Calculated properties

1. trigonal Ni31Si12 in #150, neutral Ni monovacancy (site 8 of 8), Si-rich environment, 43 atoms per supercell: PET-OMat-S (machine-learned potential) formation energy 0.41 eV
2. tetragonal AlO4Pt in #109, neutral Al monovacancy, 24-atom supercell, elemental reference states: r2SCAN formation energy 12.78 eV
3. orthorhombic Al2LaPt3 in #63, neutral La self-interstitial, 24-atom supercell, elemental reference states: HSE06 (remark: doubtful: it includes the strain energy of another functional's geometry) formation energy 2.10 eV
4. cubic CuNi4Zr in #216, neutral Ni on the Cu site, 24-atom supercell, elemental reference states: r²SCAN+rVV10 formation energy 0.25 eV
5. MnFePd2Ni4 in Pmm2, neutral Fe-on-Ni antisite (site 4 of 4), 32-atom cell, from the pure elements: r2SCAN formation energy 0.25 eV
6. monoclinic Na2O4Rb2Th in #12, neutral O monovacancy (3-fold site), 27-atom supercell, elemental reference states: r2SCAN formation energy 5.85 eV
7. orthorhombic Mo3S6Se2Ti in #25, neutral Mo monovacancy (next to 6 S), 24-atom supercell, elemental reference states: vdW-DF-cx (remark: doubtful: it includes the strain energy of another functional's geometry) formation energy 4.51 eV
8. tetragonal RuTi2Zn in #123, neutral Zn monovacancy, 32-atom supercell, elemental reference states: PBEsol formation energy 1.94 eV